F-43m BAs host with sulfur incorporated at 1.56% of the arsenic lattice positions (5.7×10²⁰ cm⁻³), neutral dopants arranged periodically, cell fixed to the undoped r2SCAN cell
functional: r2SCAN
remark: the same calculation in HSE06 missed its lab check
change from spin-orbit coupling in the optical effective mass (undoped host with as many electrons in rigid bands): 0.0 %